Computed values

formula & space group & system & theory & remark & surface energy [J/m²] \\
\hline
MoSi2O7 & C2 & (001) surface & r2SCAN & may be polar & 1.1 \\
LiBaCuGeSe4 & I-4 & (001) surface & r2SCAN+rVV10 & - & 0.5 \\